First-principles data

With DFT (PBE), we obtain for CaCo2 (Fd-3m) a net magnetization of 0.86 μB/atom.